{"compound": "wurtzite ZnO", "space_group": "P63mc", "system": "Li on Zn's site next to Sn on Zn's site, charge +1, atom: Li with 4 O at 1.91 to 2.07 Å, part of the defect", "method": "r2SCAN ΔSCF", "remark": "such values missed their lab check, which had only other elements", "Li 1s core-level shift with respect to Li_Zn in the -1 charge state [eV]": 1.03, "Li 1s BE shift due to initial-state effects, relative to the Li-on-Zn defect at q = -1 [eV]": 1.03, "final-state component of the Li 1s CLS (vs. Li_Zn with q = -1) [eV]": 0.00}